At the DFT (r2SCAN) level, the (100) surface of C15 HfW2 (space group Fd-3m) shows a surface energy of 3.48 J m⁻².

According to HSE06 with spin-orbit coupling where it matters, averaged at 300 K, over all directions, Ca4HfN4 (space group P-1) has an average hole effective mass (HSE06) of 2.56 m_e.

According to DFT (r2SCAN), Dy2FeN3 (space group Immm) has a density ρ of 9.33 g cm⁻³ and an energy relative to competing phases of -49 meV/atom.

According to DFT (PBEsol), the (221) surface of Heusler CuAuZn2 (space group Fm-3m) has a surface energy of 1.24 J m⁻².

At the DFT (r2SCAN) level, YBO3 (space group Cmcm) shows a shear modulus of 102 GPa and a tensile modulus of 256 GPa.

According to r2SCAN+rVV10, Cu2ZnGeTe2Se2 (space group C2) has a volume per atom of 24.1 Å³ per atom.

At the the RPA on formation and cohesion (on r2SCAN's orbitals) level, α-Bi2Te3 shows a formation energy from exact exchange plus RPA correlation (EXX+RPA) of -0.25 eV per atom and an E_coh (RPA) of 2.59 eV per atom. Measurements on it find a formation enthalpy of -77.4 kJ/mol (298 K) and a cohesive energy of 2.34 eV per atom (heats of formation).

According to hybrid DFT (HSE06), Be2Sn2As3P (space group C2) has a theoretical smallest valence-to-conduction band separation at the same k-point of 1.53 eV, a theoretical Eg^SOC of 1.26 eV, a density ρ of 4.94 g cm⁻³ and an energy relative to competing phases of 6 meV/atom.

According to DFT (r2SCAN), Pb7Ni8InI8O48 (space group P1) (remark: the magnetic order is undecided) has a largest atomic magnetic moment of 1.62 Bohr magnetons, a saturation magnetization of 0.09 T and an energy of the lowest non-ferromagnetic order relative to the ferromagnetic state of 0.0 meV per magnetic atom.

At the hybrid DFT (HSE06) level, Sr8VMn15Sb16 (space group Cm) shows a theoretical band gap of 0.70 eV.

At the DFT (r2SCAN) level, the (0001) surface of Sc3Ni2 (space group R-3) (spin-paired calculation) shows a surface energy of 1.35 J m⁻².

At the DFT (PBEsol) level, eta-Ti3Zn3O shows a formation energy per atom of -1.01 eV per atom.

At the DFT (r2SCAN) level, La3Pd4Ge4 (space group Immm) shows a formation energy per atom of -0.97 eV per atom.

At the r2SCANh level, Ba16Zr12Ti3GeO48 (space group Fm-3m) shows a volume per atom of 14.2 Å³ per atom.

At the DFT (r2SCAN) level, the (20-21) surface of Ti2GeC MAX phase shows a surface energy of 1.99 J m⁻².

According to hybrid DFT (HSE06), Lu2Te3 (space group Fddd) has a theoretical smallest valence-to-conduction band separation at the same k-point of 1.10 eV and a theoretical Eg^SOC of 0.74 eV.

At the r2SCAN+rVV10 level, ZrIn31Sb32 (space group P-43m) shows a volume per atom of 34.8 Å³ per atom.

According to r2SCAN+rVV10, LuCoGa (space group Pnma) has a K0 of 94 GPa.

According to DFT (r2SCAN), Y3O4Br (space group Cmcm) has a K0 of 112 GPa.

According to hybrid DFT (HSE06), CaSiO3-walstromite has a theoretical band gap of 6.59 eV.

According to DFT (r2SCAN), P as a dilute alloying solute in alpha-Ti3AlC2 has an E_sol(P) of -1.49 eV, a P solution enthalpy at saturation of 0.79 eV and a misfit volume of P of -5.3 Å3.

At the r2SCAN+rVV10, against HSE06's band edges level, C on N's site in N3SO2F (space group Cc) shows a donor level below the CBM of 5.14 eV, an acceptor level above the VBM of 2.97 eV, a trap depth of the deepest defect level, relative to the nearest band edge of 2.97 eV, a photon energy ħω_max at the maximum of the defect emission band of 2.38 eV and a classical barrier for nonradiative carrier capture of 1.94 eV.

At the derived from the filling of voids (a learned potential's choice of filling) level, MgMnO3 (space group R-3) shows a Li insertion capacity of 103 mAh/g.

At the r2SCAN+rVV10 level, BaHgGeTe4 (space group Ama2) shows a volume per atom of 36.5 Å³ per atom.

According to DFT (r2SCAN), TiNi15Al4 (space group P4/mmm) (remark: the magnetic order is undecided) has a magnetic moment of 0.17 μ_B/atom.

At the hybrid DFT (HSE06) level, Cu2Ga2TeS3 (space group C2) shows a theoretical band gap of 1.81 eV.

At the DFT (r2SCAN) level, Y6BiO12 (space group R-3) shows a density ρ of 5.86 g cm⁻³, an energy relative to competing phases of 19 meV/atom, an E_coh per atom of 6.46 eV per atom and a DOS at EF of 0.44 per eV per atom.

According to band alignment in G0W0 (on r2SCAN's bands), the (001) surface of CdC4N2H14Br4 (space group P21/c) has an ionization energy (G0W0) of 8.23 eV and a one-shot GW electron affinity at the most stable facet of 3.19 eV.

At the a search for surface states (r2SCAN) level, Ba7SrTi8O24 (space group I4mm) (remark: may differ on a face or cut of like energy) shows a theoretical extent of unoccupied surface states into the band gap of 0.17 eV, a theoretical extension of filled surface states into the gap from the valence band edge of 0.13 eV and a theoretical energy range of the band gap covered by surface states of 0.30 eV.

According to the study of adsorption in BEEF-vdW (on RPBE's structures), the (010) surface of V3AsO (space group Cmcm) has a BEEF-vdW ensemble uncertainty in the H adsorption energy of 0.06 eV.

At the r2SCAN+rVV10 level, Hg2TeS (space group R3m) shows a magnetic moment of 0.00 μ_B/atom.

According to DFT (r2SCAN), LaNb2O6 (space group C2/m) has a theoretical band gap of 0.00 eV.